Computed values

PBEsol with a finer k-mesh on r2SCAN+rVV10 geometries run on MIM capacitor of t-phase (P42/nmc) HfO2 (100) with its Ti-terminated TiN(111) top and bottom electrodes shorted, 8 cation planes thick, clamped to the polar phase's lattice, pseudocubic indices, fourfold axis in the plane along the polar phase's long axis, rock-salt TiN strained to fit the film, abrupt single-domain model (remark: the same calculation in HSE06 missed its lab check) finished: electron barrier (mean of both interfaces) = 0.65 eV, hole barrier (mean of both interfaces) = 3.88 eV
transition-state theory on optB88-vdW//r2SCAN+rVV10 run on bare Ru(0001), reaction Hf(NMe2)4 → C8H23HfN4* + H* (by C-H scission; Hf(NMe2)4 = tetrakis(dimethylamido)hafnium) at a full inhibitor layer of aniline (bound by aniline → C6H6N* + ½ H2; 1.9 per nm²), less one molecule per cell,, 1.57 nm² cell, gas at 10 Pa (remark: not checked against measurements; with estimated vibrations) finished: Arrhenius activation energy of the reaction from the adsorbed state (250 °C) = 0.54 eV, log10 of the rate constant of the reaction from the adsorbed state in s⁻¹ (250 °C) = 7.9, log10 of the reverse rate constant in s⁻¹ (250 °C) = 3.6, log10 of the reaction probability per collision (250 °C) = 0.0
r²SCAN run on orthorhombic CaAuGa (Pnma), r2SCAN-relaxed structure, b < a < c finished: mean Fermi velocity = 6.34 ×10⁵ m/s
HSE run on HfZrO4 (Pc), Al on Hf's site next to a vacancy of O, polar orthorhombic phase, Hf and Zr in alternate (001) planes, charge 0, spin 1/2, on the O site with 2 Hf and 2 Zr at a mean 2.19 Å, about C1 symmetry, nucleus: O with 2 Hf at 2.14 to 2.21 Å and 2 Zr at 2.14 to 2.26 Å, 2.21 Å from the atom with the most spin finished: principal ¹⁷O hyperfine value (smallest in size) = -7.65 MHz, principal ¹⁷O hyperfine value (middle in size) = -7.99 MHz, principal ¹⁷O hyperfine value (largest in size) = -18.4 MHz, core-polarization part of the isotropic ¹⁷O hyperfine coupling = 1.78 MHz
rev-vdW-DF2 run on atomic Ti adsorbed on Si/Ti-terminated Ti5Si3(0001) finished: net Bader charge on the adsorbate = 0.87 e, work function change on adsorption (one adsorbate per 1.44 nm²) = -0.37 eV, highest harmonic wavenumber of the adsorbate = 228 cm-1
r2SCAN+rVV10 on r2SCAN geometries run on one extra Na atom in phosphosilicate glass whose P:Si atomic ratio is 1:8, defect charge +1, E_F at mid-gap, mean over cells (lowest-energy site in each) (remark: not checked against measurements; the glass is a bond-switching model) finished: solution energy (against bulk Na) = -2.20 eV, solution energy (against a free Na atom) = -3.33 eV
HSE06 on r2SCAN+rVV10 geometries run on polar orthorhombic (Pca21) HfO2, (111) film at 0% biaxial strain, uniform polarization reversal with oxygen crossing the cation planes, through Pbcm (remark: not checked against measurements) finished: switching barrier = 200.3 meV per formula unit
rev-vdW-DF2//r2SCAN+rVV10 run on amorphous SiO2 bearing 4.1 Si-CH3 per nm², with adsorbed B2H6, associative (non-dissociative) adsorption at 0.69 nm⁻² (remark: not checked against measurements; one small patch, and a learned potential made the glass) finished: adsorption energy (negative if bound) = -0.34 eV